Calculations on Li3AgBi4Se8 (R-3m) with r²SCAN+rVV10 yield a volume of 24 Å^3/atom.

Calculations on monoclinic Cd₁₁Zn₄AlPTe₁₅ (No. 8) with DFT-HSE06 yield a volume of 33 Å^3/atom.

With r²SCAN+rVV10, we obtain for cubic K₃BiS₄ (No. 217) a volume of 28 Å^3/atom.

Calculations on trigonal Sr₅Ir₂O₉ (No. 150) with DFT-r2SCAN yield a volume of 14 Å^3/atom.

Calculations on tetragonal Hf₂CuGe₂PS (No. 129) with DFT-r2SCAN yield a volume of 16 Å^3/atom.

With DFT-r2SCAN, we obtain for orthorhombic Zr₃NbN₄ (No. 65) a volume of 12 Å^3/atom.

With DFT-r2SCAN, we obtain for tetragonal Pt₂FeGa (No. 139) a volume of 14 Å^3/atom.

Calculations on tetragonal NiZnSi (No. 129) with DFT-r2SCAN yield a volume of 13 Å^3/atom.